Computed values

| Compound | Space group | Method | Result |
|---|---|---|---|
| HfRhIrIn | I-4m2 | DFT-r2SCAN | ε_2 at 3 eV excluding the intraband (Drude) term 16; ε_2 at 5 eV excluding the intraband (Drude) term 13 |
| tetragonal Au2Sc3 | P4/mbm, #127 | DFT-r2SCAN | ε_2 at 3 eV excluding the intraband (Drude) term 9.0; ε_2 at 5 eV excluding the intraband (Drude) term 5.7 |
| tetragonal Br3Eu2SbSr | P4/mmm, #123 | r2SCAN+rVV10 | ε_2 at 3 eV excluding the intraband (Drude) term 2.7; ε_2 at 5 eV excluding the intraband (Drude) term 3.6 |
| monoclinic LaNiZn | C2/m, #12 | DFT-r2SCAN | ε_2 at 0.5 eV excluding the intraband (Drude) term 67; ε_2 at 0.75 eV excluding the intraband (Drude) term 49; ε_2 at 1 eV excluding the intraband (Drude) term 37; ε_2 at 1.25 eV excluding the intraband (Drude) term 31; ε_2 at 1.5 eV excluding the intraband (Drude) term 26; ε_2 at 2 eV excluding the intraband (Drude) term 17 |
| tetragonal AlPd2Zr3 | P4/mmm, #123 | DFT-r2SCAN | ε_2 at 0.5 eV excluding the intraband (Drude) term 73; ε_2 at 0.75 eV excluding the intraband (Drude) term 64; ε_2 at 1 eV excluding the intraband (Drude) term 40; ε_2 at 1.25 eV excluding the intraband (Drude) term 25; ε_2 at 1.5 eV excluding the intraband (Drude) term 25; ε_2 at 2 eV excluding the intraband (Drude) term 16 |
| orthorhombic AuCaGa2 | Cmcm, #63 | DFT-r2SCAN | ε_2 at 0.5 eV excluding the intraband (Drude) term 20; ε_2 at 0.75 eV excluding the intraband (Drude) term 36; ε_2 at 1 eV excluding the intraband (Drude) term 32; ε_2 at 1.25 eV excluding the intraband (Drude) term 30; ε_2 at 1.5 eV excluding the intraband (Drude) term 24; ε_2 at 2 eV excluding the intraband (Drude) term 19 |
| tetragonal AuGeP2 | I-42d, #122 | DFT-r2SCAN | ε_2 at 0.5 eV excluding the intraband (Drude) term 41; ε_2 at 0.75 eV excluding the intraband (Drude) term 20; ε_2 at 1 eV excluding the intraband (Drude) term 13; ε_2 at 1.25 eV excluding the intraband (Drude) term 9.5; ε_2 at 1.5 eV excluding the intraband (Drude) term 7.7; ε_2 at 2 eV excluding the intraband (Drude) term 8.1 |
| tetragonal Ba2Ge4MgPt3 | P-4m2, #115 | DFT-r2SCAN | ε_2 at 3 eV excluding the intraband (Drude) term 6.4; ε_2 at 5 eV excluding the intraband (Drude) term 6.6 |
| cubic P2Sn | Pa-3, #205 | DFT-r2SCAN | ε_2 at 3 eV excluding the intraband (Drude) term 21; ε_2 at 5 eV excluding the intraband (Drude) term 14 |
| tetragonal Ir4La2ScSi3 | P-4m2, #115 | DFT-r2SCAN | ε_2 at 0.5 eV excluding the intraband (Drude) term 30; ε_2 at 0.75 eV excluding the intraband (Drude) term 29; ε_2 at 1 eV excluding the intraband (Drude) term 24; ε_2 at 1.25 eV excluding the intraband (Drude) term 20; ε_2 at 1.5 eV excluding the intraband (Drude) term 16; ε_2 at 2 eV excluding the intraband (Drude) term 12 |
| rhombohedral Ag4CaGa2 | R-3m, #166 | DFT-r2SCAN | ε_2 at 0.5 eV excluding the intraband (Drude) term 86; ε_2 at 0.75 eV excluding the intraband (Drude) term 68; ε_2 at 1 eV excluding the intraband (Drude) term 49; ε_2 at 1.25 eV excluding the intraband (Drude) term 26; ε_2 at 1.5 eV excluding the intraband (Drude) term 18; ε_2 at 2 eV excluding the intraband (Drude) term 7.6 |
| trigonal Ba9N2Sn3 | P-3m1, #164 | DFT-r2SCAN | ε_2 at 0.5 eV excluding the intraband (Drude) term 11; ε_2 at 0.75 eV excluding the intraband (Drude) term 11; ε_2 at 1 eV excluding the intraband (Drude) term 10; ε_2 at 1.25 eV excluding the intraband (Drude) term 9.8; ε_2 at 1.5 eV excluding the intraband (Drude) term 11; ε_2 at 2 eV excluding the intraband (Drude) term 17 |
| tetragonal Al2Ir3Zn | P4/mmm, #123 | DFT-r2SCAN | ε_2 at 3 eV excluding the intraband (Drude) term 12; ε_2 at 5 eV excluding the intraband (Drude) term 7.1 |
| Y4RhAl | F-43m | DFT-r2SCAN | ε_2 at 3 eV excluding the intraband (Drude) term 12; ε_2 at 5 eV excluding the intraband (Drude) term 7.2 |
| cubic BiNiSe | P213, #198 | DFT-r2SCAN | ε_2 at 0.5 eV excluding the intraband (Drude) term 69; ε_2 at 0.75 eV excluding the intraband (Drude) term 23; ε_2 at 1 eV excluding the intraband (Drude) term 22; ε_2 at 1.25 eV excluding the intraband (Drude) term 36; ε_2 at 1.5 eV excluding the intraband (Drude) term 27; ε_2 at 2 eV excluding the intraband (Drude) term 21 |
| Ca2Mg2Cu3 | C2/m | DFT-r2SCAN | ε_2 at 3 eV excluding the intraband (Drude) term 5.3; ε_2 at 5 eV excluding the intraband (Drude) term 3.2 |
| Ti2Pt9Ge | P4/mmm | DFT-r2SCAN | ε_2 at 3 eV excluding the intraband (Drude) term 29; ε_2 at 5 eV excluding the intraband (Drude) term 8.0 |
| trigonal Cu8PdSc3 | P3m1, #156 | DFT-r2SCAN | ε_2 at 0.5 eV excluding the intraband (Drude) term 102; ε_2 at 0.75 eV excluding the intraband (Drude) term 72; ε_2 at 1 eV excluding the intraband (Drude) term 42; ε_2 at 1.25 eV excluding the intraband (Drude) term 29; ε_2 at 1.5 eV excluding the intraband (Drude) term 18; ε_2 at 2 eV excluding the intraband (Drude) term 16 |
| trigonal Th2CH2 | P-3m1, #164 | DFT-r2SCAN | ε_2 at 0.5 eV excluding the intraband (Drude) term 18; ε_2 at 0.75 eV excluding the intraband (Drude) term 23; ε_2 at 1 eV excluding the intraband (Drude) term 21; ε_2 at 1.25 eV excluding the intraband (Drude) term 17; ε_2 at 1.5 eV excluding the intraband (Drude) term 15; ε_2 at 2 eV excluding the intraband (Drude) term 9.2 |
| trigonal CrNi3Sb4 | P-3m1, #164 | DFT-r2SCAN | ε_2 at 0.5 eV excluding the intraband (Drude) term 72; ε_2 at 0.75 eV excluding the intraband (Drude) term 42; ε_2 at 1 eV excluding the intraband (Drude) term 30; ε_2 at 1.25 eV excluding the intraband (Drude) term 25; ε_2 at 1.5 eV excluding the intraband (Drude) term 21; ε_2 at 2 eV excluding the intraband (Drude) term 17 |
| tetragonal Ni2YZn4 | P42/mnm, #136 | DFT-r2SCAN | ε_2 at 0.5 eV excluding the intraband (Drude) term 74; ε_2 at 0.75 eV excluding the intraband (Drude) term 52; ε_2 at 1 eV excluding the intraband (Drude) term 41; ε_2 at 1.25 eV excluding the intraband (Drude) term 27; ε_2 at 1.5 eV excluding the intraband (Drude) term 24; ε_2 at 2 eV excluding the intraband (Drude) term 18 |
| tetragonal Au2LaMgZn | I-4m2, #119 | DFT-r2SCAN | ε_2 at 3 eV excluding the intraband (Drude) term 8.4; ε_2 at 5 eV excluding the intraband (Drude) term 5.7 |
| cubic CuHf2Mn | Fm-3m, #225 | DFT-r2SCAN | ε_2 at 3 eV excluding the intraband (Drude) term 16; ε_2 at 5 eV excluding the intraband (Drude) term 9.0 |
| orthorhombic Si2Sr2Tl | Cmmm, #65 | DFT-r2SCAN | ε_2 at 3 eV excluding the intraband (Drude) term 9.4; ε_2 at 5 eV excluding the intraband (Drude) term 5.0 |